First-principles data

| Compound | Space group | Functional | Rms displacement along one axis at 0 K (Lu) [Å] | Rms displacement along one axis at 0 K (Y) [Å] | Rms displacement along one axis at 0 K (O) [Å] |
|---|---|---|---|---|---|
| Y₃Lu₅O₁₂ | I2₁2₁2₁ | r2SCAN | 0.028 | 0.034 | 0.053 |